Simulation summary

gaseous GeH3(OtBu), name: (tert-butoxy)germane | ωB97M-V//ωB97X-D3(BJ) (remark: not checked against measurements; the ion is at best metastable) | electron affinity E(optimized neutral) − E(optimized anion) -0.66 eV | vertical detachment energy (VDE) of the anion 1.20 eV
the gas-phase dissociative ionization e⁻ + CClBrI → CBrI⁺ + Cl + 2 e⁻ | PBE0-D3(BJ)//ωB97X-D3(BJ) (remark: not checked against measurements) | minimum energy thermochemically required for the reaction at 0 K 11.53 eV
Al2Ti in Cmmm, 0.2 at.% excess Ti, with the a axis shorter than b | RPBE + transition-state theory with r2SCAN vibrations (remark: the same calculation in r2SCAN missed its lab check on diffusion in compounds; a lower path may exist) | -d ln D/d(1/k$_{BT}$) at 300 °C, D being the net-transport (not tracer) diffusivity of Al along a 2.21 eV | base-10 logarithm of the net-transport diffusion coefficient of aluminum along [100], as distinct from its tracer value, in cm²/s at 100 °C -32.3 | base-10 logarithm of the net-transport diffusion coefficient of aluminum along [100], as distinct from its tracer value, in cm²/s at 300 °C -21.9 | base-10 logarithm of the net-transport diffusion coefficient of aluminum along [100], as distinct from its tracer value, in cm²/s at 400 °C -19.0
isolated system of one neutral copper atom and one neutral yttrium atom, lowest electronic state found, relative to the separate atoms | scalar-relativistic r2SCAN (remark: not checked against measurements) | V(r = 0.6 Å) 1011.0 eV | V(r = 0.7 Å) 550.9 eV | V(r = 0.8 Å) 311.0 eV | V(r = 0.9 Å) 184.2 eV | V(r = 1 Å) 113.1 eV | V(r = 1.1 Å) 70.62 eV
free-standing (011) slab of monoclinic (P21/c) ZrO$_2$ with 8 cation layers, 2×1 cell, bare | r2SCAN+rVV10 (remark: not checked against measurements; the k-mesh can miss a band edge) | ionisation potential averaged over the two faces 6.31 eV | electron affinity χ (two-surface average) 2.11 eV | computed VBM–CBM gap (counting any surface states) 4.20 eV
c-silicon, substitutional C neighboring N in an interstitial position, charge -1, atom: N with 2 Si at 1.63 to 1.65 Å, part of the defect | r2SCAN ΔSCF (remark: such values missed their lab check; one k-point can split like atoms by about 0.3 eV) | N 1s binding energy minus that of nitrogen substituting for silicon in charge state -1 -2.31 eV | initial-state contribution to the N 1s core-level shift relative to substitutional N on the Si site in charge state -1 -2.28 eV | final-state screening term in ΔE$_B$(N 1s) relative to N_Si(q = -1) -0.03 eV
the gas-phase dissociative electron attachment e⁻ + ZrPhCl3 → ZrPhCl2⁻ + Cl | ωB97M-V//ωB97X-D3(BJ) (remark: not checked against measurements; a ground state's spin is unsure) | minimum energy thermochemically required for the reaction at 0 K 3.79 eV
MoSi2 in I4/mmm, (112) surface, outer planes as cut: Mo/Si/Si/Mo at depths of 0.0/0.6/1.3/2.0 Å, axes: 3.2 × 3.2 × 7.9 Å | RPBE//rev-vdW-DF2 (remark: not checked against measurements) | surface energy per unit area (at mid-range chemical potentials) 2.80 J/m²
amorphous InGaZnO$_4$ with a low mass density of 5.53 g cm⁻³, O atom (bonded to 2 In and 2 Zn; 2.51 Å from the defect) at an O vacancy holding two H (charge +2; as one H on metal and a hydroxyl; the missing O was bonded to 2 In and 2 Zn; nearest metals In at 1.9 Å, In at 2.1 Å, Zn at 2.4 Å, Zn at 3.1 Å and Ga at 3.6 Å) | LAK on r2SCAN geometries (remark: such values missed their lab check; a learned potential made the glass) | ¹⁷O quadrupolar coupling constant C_Q -2.34 MHz
MoN(CO) adsorbed on the Mo/N-terminated (001) surface of β-Mo$_2$N | rev-vdW-DF2 | net QTAIM charge on the adsorbate -0.92 e | ΔΦ upon adsorption (1 adsorbate per 1.08 nm²) 0.37 eV | largest harmonic frequency of the adsorbed species 1564 cm^-1
monoclinic ordered Hf$_{0.5}$Zr$_{0.5}$O$_2$ in Pc, Al-on-Hf substitution neighboring an O-site vacancy, polar orthorhombic phase, Hf and Zr in alternate (001) planes, charge -1, on the O site with 2 Hf at 2.13 to 2.25 Å and 2 Zr at 2.13 to 2.26 Å, atom: O with 1 Al at 1.93 Å, 2 Zr at 2.06 to 2.26 Å and 1 Hf at 2.57 Å, 1.9 Å from the defect | r2SCAN (remark: the vacancy's electrons may be shared out unevenly) | ground-state Bader charge of O -1.44 e | O Bader charge variation ΔQ with respect to the perfect lattice -0.10 e
tetragonal ZrSiO$_4$ (zirconium silicate) in I4$_1$/amd, W in an interstitial position, in the growth that favours it most, with chemical potentials relative to the elements of 0 eV for W | r2SCAN with HSE06 band edges (remark: a lower state may be missing; an unsure finite-size correction; not checked against measurements) | defect formation energy at the valence band maximum (q = +6) -9.88 eV | defect formation energy at the valence band maximum (q = +5) -8.54 eV | defect formation energy at the valence band maximum (q = +4) -5.49 eV | defect formation energy at the valence band maximum (q = +3) -3.40 eV
Si-O bond-breaking step in wet etching of low-k OSG (modeled by the Si(OSiH$_3$)(CH$_3$)$_2$-OSiH$_3$ cluster) by HF plus H$_3$O⁺ in water, 3 further explicit waters, etchant at 1 mol/L, its parts already together, direct path with no adduct | ωB97M-V/SMD//B3LYP-D4 (remark: this method missed its lab check) | complexation free energy at 25 °C (reactant complex minus separated reactants) 32.2 kJ mol⁻¹ | ΔG(TS) vs. isolated reactants at 25 °C (Si–F formation, Si–O scission, 3 H transfers) 77.9 kJ mol⁻¹ | product-complex free energy at 25 °C, referenced to the free reactants 9.7 kJ mol⁻¹
polar orthorhombic (Pca21) HfO2 with La on 6.25% of the cation sites and W on 3.12% of the cation sites, stress-free, one quasi-random Hf29La2WO64 cell, uniform polarization reversal with oxygen crossing the cation planes, through Pbcm | r2SCAN (remark: not checked against measurements) | polarisation switching barrier 166.0 meV per formula unit | end-point energy difference of the switching path (final minus initial) at fixed dopant arrangement 3.4 meV per formula unit | P$_s$ along c (ΔP/2) 69.8 μC/cm2
gaseous CF3CF2CHCH | ωB97M-V//ωB97X-D3(BJ) (remark: not checked against measurements) | electron affinity E(optimized neutral) − E(optimized anion) 1.83 eV
adsorbed HCl on rutile TiO$_2$(110) after fluorination to 5.2 terminal plus 5.2 bridging F per nm², coverage 0.87 per nm², intact | r2SCAN+rVV10 (remark: the surface is metastable, as it has a lower form) | net atoms-in-molecules (Bader) charge on the adsorbate 0.02 e | adsorption-induced change in vacuum level, ΔE$_{vac}$ 0.19 eV
Ru(0001) under a methylated silica monolayer that faces it with 4 methyl groups per Si8O12 cell, a model of a low-k dielectric | RPA (remark: not checked against measurements; an idealized interface; sensitive to the k-points) | work of adhesion 0.116 J/m²
wurtzite GaN with In on 33.3% of the cation sites, (0001) film at +1% biaxial strain, one quasi-random Ga32In16N48 cell | r2SCAN (remark: not checked against measurements) | ε$_⊥$(0) relative to c at fixed strain 11.12 | static dielectric tensor component ε$_{33}$ at fixed strain 12.15
Cl-terminated Ge(001)-(2×1), reaction GeH4(g) + Cl* → H* + GeH3Cl(g) (exchange with a surface group; the two bonds swap partners) at a surface Sn atom next to Ge, 2.56 nm² cell | rev-vdW-DF2//r2SCAN+rVV10 (remark: not checked against measurements) | E$_a$ (relative to the adsorbed state) 1.22 eV | saddle-point energy relative to the separated reactants 1.09 eV | reverse barrier from the adsorbed products 1.02 eV | effective energy barrier including the desorption step (largest climb from any state to any later state) 1.22 eV
a (001) superlattice of anatase TiO2 and HfO2, 1 and 1 cation planes in turn, stress-free, space group C2, the ideal anatase cell's axes a ≤ b, single domain at 0 K and fixed strain | PBEsol (remark: the same calculation in r2SCAN+rVV10 missed its lab check; the cell is polar, so this may be a frozen ferroelectric's response) | lowest principal value of the static dielectric constant κ 13.9 | middle eigenvalue of ε$_{static}$ 24.5 | largest principal component of the total (electronic + ionic) static dielectric tensor 74.0
gas-phase reaction IrCp(CO)(PMe3) → IrCp(CO) + PMe3 | a collision-limit estimate on PBE0-D3(BJ) (remark: not checked against measurements; a ground state's spin is unsure) | upper bound on log10(k∞/s⁻¹) at 200 °C -14.3 | upper bound on log10(k∞/s⁻¹) at 300 °C -8.4 | upper bound on log10(k∞/s⁻¹) at 400 °C -4.3
gaseous Mo(NtBu)Me2, name: (tert-butylimido)dimethylmolybdenum | ωB97M-V//ωB97X-D3(BJ) (remark: a ground state's spin is unsure) | energy change on structural relaxation of the anion after vertical electron attachment -0.04 eV
cubic Cu (copper) in Fm$\bar{3}$m, N adatom on the (111) surface, unreconstructed, with the B step (close-packed, with a triangular microfacet), on the vicinal (332) surface with terraces 11.7 Å wide, one N per 7.6 Å of step, with N at the step, bonded to 1 Cu of the step's edge, 1 Cu of the terrace and 2 Cu of the step's foot | PBEsol (remark: converged only to about 0.04 eV) | work function change relative to the clean surface 0.14 eV
the gas-phase dissociative electron attachment e⁻ + SiH2(nBu) → SiH(nBu)⁻ + H | CCSD(T)//ωB97X-D3(BJ) (remark: not checked against measurements) | minimum energy thermochemically required for the reaction at 0 K 2.06 eV